Calculated properties

amorphous-phase MgAl$_2$O$_4$, reaction Mg-O + H2O → Mg-OH + H-O of one molecule with one Mg-O bond, at one 2.2 Å bond picked as typical, with the attacked Mg bonded to 5 O, and the leaving O to 2 Al and 2 Mg at angles of 90°, 95° and 106° to the bond, in the product by r2SCAN+rVV10 (remark: a learned potential made the glass; other bonds change too) -> Mg–O distance for the scissile bond (attacked to departing atom) 3.21 Å, Mg–O_mol distance at the attacked Mg 2.13 Å, distance between the attacking molecule's oxygen and the transferring hydrogen 3.70 Å, r(leaving O···transferred H) 0.98 Å
amorphous MgSiO3, reaction Mg-O + HF → Mg-F + H-O of one molecule with one Mg-O bond, at one 1.86 Å bond picked for a low transition state, with the attacked Mg bonded to 5 O, and the leaving O to 1 Si and 1 Mg at an angle of 148° to the bond, in the product by r2SCAN+rVV10 (remark: a learned potential made the glass; the molecule falls apart with no barrier; the attacked bond doesn't fully break) -> Mg–O distance for the scissile bond (attacked to departing atom) 2.02 Å, Mg–F_mol distance at the attacked Mg 2.00 Å, distance between the attacking molecule's fluorine and the transferring hydrogen 1.38 Å, r(leaving O···transferred H) 1.06 Å
amorphous-phase CaMgSi$_2$O$_6$, reaction Mg-O + H2O → Mg-OH + H-O of one molecule with one Mg-O bond, at one 2.01 Å bond picked as typical, with the attacked Mg bonded to 6 O, and the leaving O to 1 Si, 2 Mg and 1 Ca at angles of 100°, 110° and 126° to the bond, with the molecule beside it, before it reacts by r2SCAN+rVV10 (remark: a learned potential made the glass; other bonds change too) -> Mg–O distance for the scissile bond (attacked to departing atom) 2.00 Å, Mg–O_mol distance at the attacked Mg 3.17 Å, distance between the attacking molecule's oxygen and the transferring hydrogen 1.01 Å, r(leaving O···transferred H) 1.53 Å